DFT results

1. La3GeP (space group Pmmn): r²SCAN+rVV10 magnetization 0.054 T, Fermi-level spin polarization -4 %
2. Ca2Sb (space group P4/nmm): r²SCAN+rVV10 magnetization 0.12 T, Fermi-level spin polarization 62 %
3. Rh5Pt12Ag (space group C2/m): r²SCAN magnetization 0.41 T, Fermi-level spin polarization 4 %
4. CuMgCoF6 (space group C2/c): r²SCAN+U magnetization 0.23 T
5. ZrTi2Co (space group P4/mmm): r²SCAN magnetization 0.17 T, Fermi-level spin polarization 5 %
6. FeCo3P4 (space group Pm): r²SCAN magnetization 0.036 T, Fermi-level spin polarization 48 %
7. Mn4Ni15Si (space group P4/mmm): r²SCAN magnetization 1.21 T, Fermi-level spin polarization -33 %
8. Na2InUBr8 (space group P2/m): r²SCAN+U magnetization 0.089 T
9. BaFeAsO (space group P4/nmm): r²SCAN magnetization 0.040 T, Fermi-level spin polarization -71 %
10. Nb2CrMn (space group P4/mmm): r²SCAN magnetization 0.14 T, Fermi-level spin polarization -41 %
11. Fe2Ni (space group Cmcm): r²SCAN magnetization 2.20 T, Fermi-level spin polarization -34 %
12. Na4NiF6 (space group R-3c): r²SCAN+U magnetization 0.18 T
13. Ba2CuSn2F14 (space group C2/c): r²SCAN magnetization 0.040 T
14. SrUO3 (space group Pnma): r²SCAN+U magnetization 0.29 T
15. CuMn4InSe8 (space group F-43m): r²SCAN magnetization 0.60 T, Fermi-level spin polarization 99 %
16. V2Ru3In (space group P4/mmm): r²SCAN magnetization 0.10 T, Fermi-level spin polarization 51 %